Simulation summary

## LiNi2CrO4 (Cmmm, orthorhombic)
a learned potential, at 300 K with vibrations, on a structure that the potential relaxed and DFT didn't results
MLIP atomic volume at 300 K with phonon contributions: 8.99 A^3/atom

## SrCS3 (R3c, rhombohedral)
DFT-HSE06 results
computed band gap Eg: 1.85 eV